Calculated properties

spin-polarised G₀W₀@r²SCAN+U (with r²SCAN+U's spin-orbit coupling added) predicts that SrNi4O8 (space group R-3m) (start: r²SCAN+U) has an energy of the lowest empty d state above the CBM (G0W0 on r2SCAN+U, with SOC) of 0.00 eV.